Simulation summary

Compound; Symmetry; Method; Remark; Highest Γ-point phonon frequency [cm⁻¹]
SrCdSi; P63/mmc, hexagonal; optPBE-vdW; without LO-TO splitting; 262